crystal	functional	remark	E_sheet + E_free atom − E_sheet+atom at the most stable site [eV]	transition-state energy for penetration relative to the free atom [eV]	relative energy of the deepest site (zero: adatom on pristine sheet) [eV]	energy relative to an adatom on the pristine sheet at the transition state for passing through [eV]
single Ga atom on free-standing ML 1H-MoS2 with one empty S column	HSE06+rVV10 on r2SCAN+rVV10 geometries	the same calculation in r2SCAN+rVV10 missed its lab check	2.69	0.01	-1.19	1.52
Pd adatom on free-standing graphene with a divacancy	RPBE on r2SCAN+rVV10 geometries	the same calculation in r2SCAN+rVV10 missed its lab check	3.05	-2.86	-2.39	-2.21